Calculated properties

When rhombohedral NiTlAsO<sub>4</sub> in R-3, rhombohedral is calculated with r2SCAN+U, the CBM effective mass is 1.10 m₀.
When Sc2AlGe2 in P4/mbm is calculated with r2SCAN, the resistivity–mean free path product along the worst axis is 26.4 ×10⁻¹⁶ Ω m².
We ran r2SCAN on monoclinic V<sub>2</sub>Nb<sub>2</sub>C<sub>3</sub> in C2/m, monoclinic and found that its size of the V NMR quadrupolar coupling C<sub>Q</sub> is 8.30 MHz and its highest zero-field quadrupole resonance frequency of the V nuclei is 1.76 MHz.
When tetragonal CrScAsO<sub>6</sub> in P4<sub>2</sub>nm, tetragonal is calculated with r2SCAN+U shifted to the HSE06 gap, the n<sub>⊥c</sub> (λ = 589 nm) is 2.99 and the refractive index along the c axis at 589 nm is 2.64.